First-principles data

According to HISS, interstitial H in amorphous In-Ga-Zn oxide (In:Ga:Zn = 1:2:1) (171-atom sample no. 3) (remark: a learned potential made the glass; the activation energy is too high, to judge by measurements) has an activation energy for long-range migration out of the deepest trap site, charge +1 of 1.47 eV.

According to DD-PBE0, interstitial hydrogen in amorphous indium gallium oxide (In:Ga = 2:1) (number of atoms: 180, sample index: 2) (remark: a learned potential made the glass; the activation energy is too high, to judge by measurements) has an activation energy for long-range migration out of the deepest trap site, charge +1 of 1.22 eV.

According to DFT-r2SCAN, V_O in amorphous In-Zn-O (In:Zn = 1:2 at. ratio) (number of atoms: 156, sample index: 4) (remark: a learned potential made the glass; not checked against measurements) has an activation energy for long-range migration out of the deepest trap site, charge +2 of 1.08 eV.

At the DD-PBE0 level, V_O in amorphous In-Ga-O (In:Ga = 1:5 at. ratio) (number of atoms: 180, sample index: 5) (remark: a learned potential made the glass; not checked against measurements) shows an activation energy for long-range migration out of the deepest trap site, charge +2 of 1.65 eV.

At the HSE06 (relaxed in HSE06) level, an O vacancy in amorphous In-Ga-Zn oxide (In:Ga:Zn = 3:1:1) (168-atom sample no. 5) (remark: a learned potential made the glass; not checked against measurements; corrected for the glass's own relaxation) shows an activation energy for long-range migration out of the deepest trap site, charge +2 of 0.90 eV.

At the HISS level, oxygen vacancy in 3:1:2 amorphous In-Ga-Zn oxide (In:Ga:Zn cation ratio) (number of atoms: 168, sample index: 4) (remark: a learned potential made the glass; not checked against measurements; corrected for the glass's own relaxation) shows an activation energy for long-range migration out of the deepest trap site, charge +2 of 2.02 eV.

At the DFT-r2SCAN level, O-site vacancy in the amorphous phase of InGaZnO4 (number of atoms: 168, sample index: 6) (remark: a learned potential made the glass; not checked against measurements) shows an activation energy for long-range migration out of the deepest trap site, charge +2 of 1.39 eV.

According to DFT-r2SCAN, interstitial H in amorphous In-Ga-Zn oxide (In:Ga:Zn = 4:1:1) (174-atom sample no. 7) (remark: a learned potential made the glass; the activation energy is too high, to judge by measurements; corrected for the glass's own relaxation) has an activation energy for long-range migration out of the deepest trap site, charge +1 of 1.11 eV.

According to DFT-r2SCAN, oxygen vacancy in 2:1:2 amorphous In-Ga-Zn oxide (In:Ga:Zn cation ratio) (number of atoms: 161, sample index: 6) (remark: a learned potential made the glass; not checked against measurements; corrected for the glass's own relaxation) has an activation energy for long-range migration out of the deepest trap site, charge +2 of 1.60 eV.

At the DFT-r2SCAN level, interstitial hydrogen in amorphous indium zinc oxide (In:Zn = 2:1) (number of atoms: 168, sample index: 8) (remark: a learned potential made the glass; the activation energy is too high, to judge by measurements; corrected for the glass's own relaxation) shows an activation energy for long-range migration out of the deepest trap site, charge +1 of 1.36 eV.

According to DFT-HSE06, an O vacancy in amorphous In-Ga-Zn oxide (In:Ga:Zn = 2:3:1) (174-atom sample no. 7) (remark: a learned potential made the glass; not checked against measurements; a lower path may be missing) has an activation energy for long-range migration out of the deepest trap site, charge +2 of 1.70 eV.

According to DFT-HSE06, interstitial H in amorphous In-Ga-Zn oxide (In:Ga:Zn = 1:3:6) (154-atom sample no. 3) (remark: a learned potential made the glass; the activation energy is too high, to judge by measurements) has an activation energy for long-range migration out of the deepest trap site, charge +1 of 1.27 eV.

At the DFT-r2SCAN level, H at an interstitial site in amorphous In-Ga-Zn oxide (In:Ga:Zn = 4:2:3 at. ratio) (number of atoms: 168, sample index: 3) (remark: a learned potential made the glass; the activation energy is too high, to judge by measurements; corrected for the glass's own relaxation) shows an activation energy for long-range migration out of the deepest trap site, charge +1 of 1.41 eV.

According to DD-PBE0, oxygen vacancy in 2:1:1 amorphous In-Ga-Zn oxide (In:Ga:Zn cation ratio) (number of atoms: 171, sample index: 3) (remark: a learned potential made the glass; not checked against measurements) has an activation energy for long-range migration out of the deepest trap site, charge +2 of 1.33 eV.

According to DFT-HSE06, oxygen vacancy in 2:1:3 amorphous In-Ga-Zn oxide (In:Ga:Zn cation ratio) (number of atoms: 162, sample index: 1) (remark: a learned potential made the glass; not checked against measurements; corrected for the glass's own relaxation) has an activation energy for long-range migration out of the deepest trap site, charge +2 of 1.73 eV.

At the HSE06 (relaxed in HSE06) level, H at an interstitial site in amorphous In-Ga-Zn oxide (In:Ga:Zn = 10:1:1 at. ratio) (number of atoms: 177, sample index: 5) (remark: a learned potential made the glass; the activation energy is too high, to judge by measurements) shows an activation energy for long-range migration out of the deepest trap site, charge +1 of 1.46 eV.

According to HISS, V_O in amorphous In-Zn-O (In:Zn = 1:5 at. ratio) (averaged over samples) (remark: a learned potential made the glass; not checked against measurements) has an activation energy for long-range migration out of the deepest trap site, charge +2 of 1.49 eV.

According to DFT-r2SCAN, an O vacancy in amorphous In-Ga-Zn oxide (In:Ga:Zn = 1:4:1) (174-atom sample no. 8) (remark: a learned potential made the glass; not checked against measurements) has an activation energy for long-range migration out of the deepest trap site, charge +2 of 1.21 eV.

At the HISS level, an O vacancy in amorphous Ga-Zn oxide (Ga:Zn = 2:1) (168-atom sample no. 3) (remark: a learned potential made the glass; not checked against measurements) shows an activation energy for long-range migration out of the deepest trap site, charge +2 of 1.90 eV.

According to DFT-HSE06, interstitial H in amorphous Ga-Zn oxide (Ga:Zn = 1:1) (mean over samples) (remark: a learned potential made the glass; the activation energy is too high, to judge by measurements) has an activation energy for long-range migration out of the deepest trap site, charge +1 of 1.30 eV.

At the DD-PBE0 level, H at an interstitial site in amorphous In-Ga-Zn oxide (In:Ga:Zn = 2:2:1 at. ratio) (number of atoms: 168, sample index: 3) (remark: a learned potential made the glass; the activation energy is too high, to judge by measurements) shows an activation energy for long-range migration out of the deepest trap site, charge +1 of 1.36 eV.

According to DD-PBE0, oxygen vacancy in 1:1:2 amorphous In-Ga-Zn oxide (In:Ga:Zn cation ratio) (number of atoms: 162, sample index: 5) (remark: a learned potential made the glass; not checked against measurements) has an activation energy for long-range migration out of the deepest trap site, charge +2 of 1.31 eV.

According to DD-PBE0, interstitial H in amorphous Ga-Zn oxide (Ga:Zn = 1:5) (150-atom sample no. 3) (remark: a learned potential made the glass; the activation energy is too high, to judge by measurements) has an activation energy for long-range migration out of the deepest trap site, charge +1 of 1.07 eV.

According to DFT-HSE06, O-site vacancy in the amorphous phase of Ga2O3 (number of atoms: 180, sample index: 4) (remark: a learned potential made the glass; not checked against measurements; corrected for the glass's own relaxation; a lower path may be missing) has an activation energy for long-range migration out of the deepest trap site, charge +2 of 1.62 eV.